Q: What does r²SCAN on HSE06 geometries give for the Sn-Fe pair (Sn_{Si}–Feᵢ) in silicon (Si) (charge state +1, total spin 3/2, approximate point group C2v)?
A: The sum of Fe atomic spin populations is 2.57 electrons, the sum of Si atomic spin populations is 0.37 electrons and the sum of Sn atomic spin populations is 0.06 electrons.

Task: estimate the HSE06 result for the Fe-vacancy pair (Fe_{Ga}–V_{N}) in gallium(III) nitride (GaN) (q = 0, S = 2, approx. Cs point group).
Answer: sum of Fe atomic spin populations 3.68 electrons, sum of Ga atomic spin populations 0.06 electrons and sum of N atomic spin populations 0.26 electrons